First-principles data

Calculations on Pd₂SiS₆ (space group C2/m) with rev-vdW-DF2 yield a mh* (harmonic average over directions) of 1.165 m0 and a median photon energy hν for optical transitions of 2.224 eV. Calculations on Ba2SrS3 (space group P-3m1) with MN15-L yield a mh* (harmonic average over directions) of 0.655 m0. Calculations on LuOH (space group F4̄3m) with PBEsol+U+SOC yield a mh* (harmonic average over directions) of 1.642 m0. Calculations on HfGeO4 (space group P21/c) with DFT (PBEsol) yield a mh* (harmonic average over directions) of 1.804 m0. Calculations on C₆H₈B₂O₄ (space group P1̄) with rVV10 (remark: doubtful) yield a mh* (harmonic average over directions) of 1.646 m0. With r2SCAN meta-GGA, we obtain for rubidium lithium molybdate (space group P31c) (+1% (0001) biaxial strain) (remark: doubtful) a mh* (harmonic average over directions) of 3.760 m0. Calculations on ZnPbIn₂Cl₆ (space group R3̄) with DFT (PBEsol) yield a mh* (harmonic average over directions) of 1.797 m0. With r2SCAN meta-GGA, we obtain for aluminum selenide (space group Pna2₁) (at p = 1.5 GPa) a mh* (harmonic average over directions) of 0.403 m0. With DFT (PBEsol), we obtain for NbCsRb₂O₄ (space group I4̄2m) ([001]–[100] shear strain: +1.5%) (remark: doubtful) a mh* (harmonic average over directions) of 2.882 m0. With r2SCAN+D3(BJ), we obtain for C2Br3N (space group Cmc21) (at 3 GPa) a mh* (harmonic average over directions) of 1.161 m0. With DFT-LDA, we obtain for Ba₅P₂OSe (space group P4/mmm) a mh* (harmonic average over directions) of 0.295 m0. With PBEsol+SOC, we obtain for UBi2O6 (space group P-3m1) (+1% biaxial strain in the (0001) plane) a mh* (harmonic average over directions) of 1.560 m0, a strain energy of 2.044 meV per atom and a half-trace of the in-plane stress tensor (compression negative) of 2.357 GPa. With AM05, we obtain for ZrAl₂CaO₆ (space group P4/mmm) (with the lattice vectors of SrAl₂ZrO₆) a mh* (harmonic average over directions) of 0.782 m0. With r2SCAN meta-GGA, we obtain for C₂₈H₁₄O₆ (space group P2₁/c) (at p = 2 GPa) a mh* (harmonic average over directions) of 2.152 m0. Calculations on MgBeZn4Se6 (space group P3m1) with GLLB-SC yield a mh* (harmonic average over directions) of 0.400 m0. With DFT (PBEsol), we obtain for Hf₄Y₃LaO₁₄ (space group R3̄m) (remark: doubtful) a mh* (harmonic average over directions) of 0.828 m0. Calculations on Ba3ZnP2O (space group P4/mmm) (at 1.5 GPa) with HLE17 yield a mh* (harmonic average over directions) of 0.503 m0. With rVV10, we obtain for CH₆BF₄N₃ (space group R3m) (at p = 2 GPa) (remark: doubtful) a mh* (harmonic average over directions) of 3.016 m0. With LMBJ, we obtain for carbon dioxide (space group R3̄c) (at p = 1 GPa) (remark: doubtful) a mh* (harmonic average over directions) of 6.628 m0. With DFT-LDA, we obtain for C₄Br₄S₃ (space group P1̄) (+1.5% (010) biaxial strain) (remark: doubtful) a mh* (harmonic average over directions) of 3.147 m0. With DFT (PBEsol), we obtain for SnSc₂CdO₆ (space group R3) a mh* (harmonic average over directions) of 1.593 m0, a Voigt–Reuss–Hill shear modulus of 63.35 GPa, a Young's modulus (Voigt–Reuss–Hill average) of 168.7 GPa, a stiffness matrix element C11 of 278.4 GPa and a stiffness matrix element C12 of 149.9 GPa. Calculations on La2YLuO6 (space group Pm) with r2SCAN meta-GGA (remark: doubtful) yield a mh* (harmonic average over directions) of 4.901 m0. With DFT (PBEsol), we obtain for Al₂Ga₂PAs₃ (space group P3m1) a mh* (harmonic average over directions) of 0.192 m0. With rev-vdW-DF2, we obtain for cyclododecasulfur (sulfur) (-3% (001) biaxial strain) (remark: doubtful) a mh* (harmonic average over directions) of 1.336 m0.